DFT results

At the a mean-field microkinetic model on r2SCAN+rVV10//rev-vdW-DF2 (worse than guessing on published processes) level, Ru-on-Ru(0001) ALD (thermal, first reactant Ru(cod)(CO)3, second NH3, third H2) (doses: 10 Pa for 2 s then 100 Pa for 10 s then 100 Pa for 10 s, with 5 s purges, cod: 1,5-cyclooctadiene) (remark: this model missed its lab check; the model has no sink for the precursor's carbon, so any that stays limits growth; no growth of Ru; that may be false, as this functional puts deposition too far uphill) shows a net per-cycle Ru growth at 100 °C of 0.00 atoms/nm².